First-principles data

3C-SiC (F-43m), Au replacing Si (AuSi), 3C polytype, charge +1, spin 1, about C1 symmetry, nucleus: C with 4 Si at 1.88 to 1.89 Å, 6.38 Å from the atom with the most spin by DD-PBE0 on HSE06 geometries (remark: the ground state is unsure) => carbon-13 contact hyperfine coupling 5.99 MHz, ¹³C anisotropic hyperfine parameter b (A∥ = a + 2b) 1.69 MHz, Voronoi spin population of the atom 0.030 electrons